Calculated properties

- Li2CoF4 [Imma]: r2SCAN+U shear modulus 29 GPa, Young's modulus 75 GPa
- La2SnAs [Cmcm]: r2SCAN+rVV10 density 6.35 g/cm³, energy above competing phases 20 meV/atom, cohesive energy 5.11 eV/atom, states at Fermi level 0.50 per eV per atom
- Li2EuGeS4 [I-42m], temperature: 300, mass of: S, mass: 79.0: Boltzmann equation in r2SCAN, with S's mass set to 79 mean width of the phonons, as a share of their frequency, at 300 K by the Boltzmann equation in r2SCAN, with one element's mass changed 1.82 %, share of the lattice thermal conductivity that is tunnelling between modes at 300 K by the Boltzmann equation in r2SCAN, with one element's mass changed 4.24 %, share of the heat-carrying phonons' scattering that is by four-phonon collisions at 300 K by the Boltzmann equation in r2SCAN, with one element's mass changed 9.9 %, free path beyond which half of the heat is carried at 300 K by the Boltzmann equation in r2SCAN, with one element's mass changed 17.5 nm
- Cu2HgSnTe2Se2 [C2]: r2SCAN+rVV10 shear modulus 20 GPa, Young's modulus 55 GPa
- Ba3ZnNb2O9 [P-3m1]: r2SCAN meta-GGA net magnetic moment 0.0 μB/atom
- Au4SiO4 [P42/n]: Boltzmann equation in r2SCAN share of the lattice thermal conductivity that is tunnelling between modes at 300 K by the Boltzmann equation in r2SCAN 4.83 %, ratio of the best direction's lattice thermal conductivity to the worst's at 300 K by the Boltzmann equation in r2SCAN 1.24, lattice thermal conductivity in its worst direction at 300 K by the Boltzmann equation in r2SCAN 2.68 W/(m K), mean width of the phonons, as a share of their frequency, at 300 K by the Boltzmann equation in r2SCAN 1.39 %, mean lattice thermal conductivity at 300 K by the Boltzmann equation in r2SCAN 3.11 W/(m K)
- Hf2MnZn [P4/mmm]: r2SCAN, for its lowest face surface energy 1.79 J/m², work function 3.91 eV
- AgAlSnS4 [Imma]: HSE06 hybrid DFT calculated least direct gap 1.48 eV
- Zn2BeO3 [Imm2]: HSE06 hybrid DFT lattice thermal conductivity in its best direction at 300 K by the Boltzmann equation in HSE06 23.41 W/(m K)
- ilmenite-type AgBiO3: r2SCAN meta-GGA (remark: only rough, in a semimetal) ratio of the second-greatest to the greatest of the three principal plasma energies 1
- Ni3InGa2 [P6/mmm], (10-11) face, spin polarization neglected: r2SCAN meta-GGA surface energy 1.6 J/m2
- KFeO2 [I-42d]: HSE06 hybrid DFT calculated band gap 4.5 eV